When ScPt₆Cu (No. 123) is calculated with WC (remark: doubtful: it includes the strain energy of another functional's geometry), the formation energy is -0.6 eV/atom.

We ran GGA-PBEsol on ordered InP₀.₂As₀.₄Sb₀.₄ (No. 12) and found that its elastic Debye temperature is 197.4 K.